Computed values

1. Ti (Fm-3m): SCAN c44 71.06 GPa, Poisson's ratio from the Hill-averaged bulk and shear moduli 0.347, speed of sound (longitudinal, polycrystalline) 6.256 km s⁻¹, aggregate shear-wave velocity VS 3.029 km s⁻¹, Debye temperature ΘD from the average sound velocity 393.1 K; vs experiment: Ti (P63/mmc): Poisson's ratio 0.32 (commercially pure), longitudinal speed of sound 6070 m/s, or 6.07 km/s (298 K), transverse speed of sound 3182 m/s (293 K); Ti (hcp, P63/mmc): Debye temperature 426 K (0 K, calorimetric)